Computed values

Formula	Space group	Case	Method	Remark	Result
TbInF4	P3m1	-	DFT (r2SCAN)	-	formation energy -3.5 eV/atom
YHF2	Pnma	-	DFT (r2SCAN)	-	volume 12 Å³/atom
PrBO3	P21/m	-	hybrid DFT (HSE06)	4f levels left out	theoretical band gap 6.0 eV
VCr3Si	R3m	(01-18) surface	DFT (r2SCAN)	may be polar	surface energy 2.8 J/m2